Computed values

compound, symmetry, method, remark, enthalpy of mixing ΔH_mix from the R-3 end members Rb2LuGaBr6 and Rb2LuGaCl6 [meV/atom]
Rb2LuGaBr3Cl3, P1, HSE06, doubtful: the cell and its end members may not have kept one structure, -3.115